Simulation summary

At the r²SCAN level, the bcc-W Σ19 (116)[1-10] symmetric tilt grain boundary containing N (GB solute coverage = 1.62 atoms nm⁻²) (remark: this method missed its lab check) shows a solute segregation energy from its most stable site in bulk W to the most favourable segregation site (negative for exothermic segregation) of -2.78 eV.